DFT results

Task: estimate the DD-r²SCANH result for neutral arsenic on the antimony site (As_Sb) (site 2 of 3) in Al₅As₂Sb₃ (space group R3m) (periodic cell with 40 atoms).
Answer: computed maximum gap around the Fermi energy 1.493 eV and computed energy of the lowest unoccupied state relative to the highest occupied state 1.493 eV

Q: What does r2SCAN give for a sodium-on-titanium substitution (Na_Ti) in D019 InTi₃ (space group P6₃/mmc) (doped with 5.56% sodium)?
A: The lattice parameter a is 5.928 angstrom, the unit-cell parameter c is 4.795 angstrom, the average distance from the dopant site to its 12 nearest neighbors is 3.003 angstrom and the relative change in volume per atom is 1.477 %.

Q: What does MACE-MPA-0 (machine-learned potential) give for the (10-10) surface of BaCu2Al (space group R-3m) (7.4 Å film)?
A: The γ_surf is 0.89 J/m².

Task: estimate the HSEsol result for the (112̄0) facet of IrMn₂N (space group P6̄m2) (9.2 Å thick).
Answer: total magnetic moment per atom 1.82 μB per atom

Q: What does LDA give for a phosphorus-on-oxygen substitution (P_O) (site 3 of 5) in CrMgO₄ (space group C2/m) (1 out of 32) (remark: doubtful: it includes the strain energy of another functional's geometry)?
A: The substitution energy E_sub is 4.82 eV.

Task: estimate the optB88-vdW result for a platinum-on-iridium substitution (Pt_Ir) (site 1 of 2) in Al₂NiIr₂MnTi₂ (space group P4̄m2) (1 out of 8).
Answer: average DOS within approximately ±0.4 eV of the Fermi level 0.444 states/eV per atom

Q: What does r²SCAN+SOC give for Ti5Ga11 (space group P4mm)?
A: The average DOS within approximately ±0.4 eV of the Fermi level is 0.364 states/eV per atom.

Q: What does HSE06 give for Cs3RbGd4Se8 (space group R-3m)?
A: The largest local magnetic moment (spin contribution) is 6.873 μB.

Q: What does r2SCAN give for Cu substituting for Rh (site 2 of 2) in La8Rh5Ag (space group I-4) (1 in 10)?
A: The lattice parameter a is 9.187 angstrom, the unit-cell parameter c is 8.908 angstrom, the average distance from the dopant site to its 4 nearest neighbors is 2.965 angstrom and the relative change in volume per atom is 0.531 %.

Task: estimate the r2SCAN result for a sulfur-on-oxygen substitution (S_O) (site 1 of 3) in CuB₂SnO₆ (space group P1̄) (1 out of 18).
Answer: lattice parameter a 4.714 angstrom, cell parameter along the b axis 4.771 angstrom, unit-cell parameter c 5.672 angstrom, average distance from the dopant site to its nearest neighbor 1.805 angstrom and relative change in volume per atom 5.744 %

Task: estimate the r2SCAN result for a (100) film of Sc2Pt2Ga (about 8 Å thick (on the ordered crystal's own axes), with Sn for the outermost Ga).
Answer: work function φ 4.29 eV

Task: estimate the r²SCAN+rVV10 result for the (001) facet of Zn₃NiPt (space group C2/c) (6.4 Å thick).
Answer: work function φ 4.88 eV

Q: What does r2SCAN give for a neutral B interstitial in V5B2C (space group I4/mcm) (32-atom cell)?
A: The maximum host-atom displacement Δr_max is 0.881 angstrom.

Q: What does PBEsol give for the (11-20) surface of Sr2BiI (space group R-3m) (4.9 Å film)?
A: The γ_surf is 0.47 J/m².

Task: estimate the PBEsol result for the (100) surface of CaNiAgGe (space group P4/nmm) (5.9 Å film) (remark: doubtful).
Answer: average DOS within approximately ±0.2 eV of the Fermi level 0.328 states/eV per atom

Q: What does MACE-MPA-0 (machine-learned potential) give for SnAg₂BaTeS₂Se (space group P1)?
A: The G_Hill is 10.58 GPa, the isotropic Young's modulus in the Voigt–Reuss–Hill (VRH) scheme is 27.78 GPa, the largest normal-mode wavenumber at the simulation cell's Brillouin-zone center is 301.9 cm⁻¹, the ν_H is 0.312, the longitudinal sound velocity v_l (polycrystalline) is 2.699 km s⁻¹ and the transverse wave speed c_T in a polycrystalline solid is 1.409 km s⁻¹.

Task: estimate the HISS result for the (100) surface of YRuSi (space group P4/nmm) (10.4 Å film).
Answer: work function φ 3.68 eV

Q: What does BLYP give for a fluorine-on-oxygen substitution (F_O) (site 2 of 3) in Ru₂O₅ (space group C2/c) (1 out of 20)?
A: The average DOS within approximately ±0.4 eV of the Fermi level is 0.640 states/eV per atom.

Task: estimate the r2SCAN result for the (010) surface of Ta3W2Mo3 (space group Immm) (9.0 Å film).
Answer: mean NN distance 2.705 angstrom, height difference between the highest and lowest nuclei in the film 6.713 angstrom and shortest interatomic distance 2.673 angstrom

Q: What does SCAN+rVV10 give for a neutral tellurium vacancy defect (v_Te) (site 2 of 4) in Sb₆S₂Te₇ (space group P1̄) (30-atom simulation cell, with respect to the elemental phases) (remark: doubtful: it includes the strain energy of another functional's geometry)?
A: The E_form is 1.38 eV.

Q: What does HSE06 give for a neutral Sr-on-Zn antisite (4-fold site) in Sr2Zn3SnGe4 (space group P-4m2) (30-atom cell, from the pure elements) (remark: doubtful: it includes the strain energy of another functional's geometry)?
A: The E_form is 0.45 eV.

Task: estimate the HSE06 result for a slab model of the (110) surface of Co₂NbMg (~11 Å thick, outermost Mg replaced by Ag).
Answer: work function φ 4.66 eV

Task: estimate the PBEsol result for the (110) facet of YLa₂Mg₅ (space group I4/mmm) (10.3 Å thick).
Answer: γ_surf 0.88 J/m²

Task: estimate the HSE06 result for the (110) facet of Ga₂PdRu (space group P4/mmm) (4.3 Å thick).
Answer: computed band gap 0.00 eV

Task: estimate the r2SCAN result for a neutral P interstitial in In5AlP6 (space group C2) (36-atom cell, from the pure elements).
Answer: E_form 3.06 eV

Task: estimate the PET-OMat-S (machine-learned potential) result for the (001) facet of GaIrY (space group Pnma) (15.4 Å thick).
Answer: γ_surf 1.31 J/m²

Task: estimate the r2SCAN result for Zr substituting for Er in RbErO2 (space group R-3m) (1 in 7).
Answer: total spin magnetic moment of the cell 17 μB and largest local magnetic moment (spin contribution) 2.774 μB

Q: What does r²SCAN+SOC give for the (10-10) surface of Y3PdIn2Al3 (space group P-62m) (18.5 Å film)?
A: The average DOS within approximately ±0.2 eV of the Fermi level is 0.475 states/eV per atom.

Task: estimate the HSE06+D3 result for an isolated sheet of Sn₃S₄Se₂ (space group R3) (layer number N = 1).
Answer: computed band gap 2.07 eV

Task: estimate the HSE06 result for RuB (space group P-6m2).
Answer: atomic volume 9.9 A^3/atom

Task: estimate the mBEEF result for the (110) facet of InPd₄Pt₂ (space group C2/m) (10.7 Å thick).
Answer: work function φ 4.85 eV

Q: What does HSE06 give for the (112̄0) facet of MoWGe₂ (space group P6̄m2) (11.1 Å thick)?
A: The average DOS within approximately ±0.2 eV of the Fermi level is 0.261 states/eV per atom.